Simulation summary

monoclinic Cs$_2$NaLiZn$_2$O$_4$ in #8 by r2SCAN -> volume 16 Å³/atom
tetragonal Ba$_4$H$_4$At$_3$Cl in #107 by PBEsol -> volume 28 Å³/atom
monoclinic SrBiBS$_4$ in #12, under biaxial strain of +1.2% in the (100) plane by r2SCAN -> volume 24 Å³/atom
cubic WMo$_2$Mn in #216 by AM05 -> volume 14 Å³/atom